Calculated properties

Formula  Space group  System  Functional  Density of states within about 0.4 eV of the Fermi energy [states/eV per atom]
Si3GeSn2  P3m1  P substituting for Sn (site 1 of 4), 1 in 12  r2SCAN  0.174
TiAl3-type InPd3  I4/mmm, No. 139  Li at the In position (Li_In), 1-in-8 replacement  PBEsol  0.725
Sc3S4  P-1, No. 2  -  rVV10  0.322
Al2ZnNiIr2Zr3  Cm, No. 8  Ta at the Zr position (Ta_Zr) (site 1 of 2), 1-in-9 replacement  HSE06  0.418
PbTa3S6  P6_3/mcm, No. 193  neutral vacancy on the Ta sublattice (V_Ta) (site 2 of 2), supercell size: 40 atoms  HSE06  0.254
Y5InGa2  I4/mcm  neutral Y vacancy (4-fold site), 32-atom cell  MGGAC  0.635
Pt3PdGe2  Pmc2_1, No. 26  -  HISS  0.139
Y4TeSe2  R-3m, No. 166  neutral interstitial Se (Se_i), supercell size: 28 atoms  PBEsol  0.474